Simulation summary

1. cubic Hf-Pd-Ag-Al compound HfPdAgAl in No. 216: r²SCAN reflectance (λ = 450 nm) 39 %, reflectance (λ = 550 nm) 40 %, reflectance (λ = 633 nm) 53 %, reflectance (λ = 650 nm) 55 %